Simulation summary

Formula  System  Method  Remark  Energy difference from the wurtzite phase, E − E_wurtzite [meV per formula unit]
layered h-Al₀.₆₇Sc₀.₃₃N (constrained flat) with 18.8 cat.% Mg and charge-compensating nitrogen vacancies (6.25% of N sites)  stress-free, one quasi-random Al23Sc16Mg9N45 cell  r2SCAN+rVV10  not checked against measurements  -27.6